Calculated properties

Task: estimate the r2SCAN result for SrPbCdO2Br2 (No. 8).
Answer: lowest zone-centre optic mode frequency (negative when imaginary) 59.07 1/cm

Q: What does r2SCAN+rVV10 give for In2GaAlP4 (P3m1)?
A: The theoretical lowest direct band-gap energy E_dir is 1.132 eV.

Task: estimate the PET-MAD-S 1.6+D3(BJ) (machine-learned potential) result for LiNbRhGa (No. 216).
Answer: lowest zone-centre optic mode frequency (negative when imaginary) 197.6 1/cm, orientation-averaged phonon thermal conductivity at 300 K 17.03 W/m·K and mean phonon thermal conductivity κph at 300 K, excluding phonon-isotope scattering 17.45 W/m·K

Task: estimate the vdW-DF-cx result for MoSi2-type Ti2Pd (remark: without LO-TO splitting).
Answer: maximum zone-center phonon frequency (no LO-TO splitting) 314 1/cm